Simulation summary

Crystal & Symmetry & Functional & Result \\
\hline
AgPd$_{2}$RhBa$_{6}$ & R3 & r2SCAN & field gradient Vzz (Rh) -6.40 ×10²¹ V/m²; field gradient's asymmetry (Rh) 0.00; field gradient Vzz (Ag) -9.02 ×10²¹ V/m²; field gradient's asymmetry (Ag) 0.00 \\
MnH2S2 & C2/m & r2SCAN+SOC & magnetic anisotropy constant 0.081 MJ/m³; magnetic anisotropy energy 0.040 meV per magnetic atom \\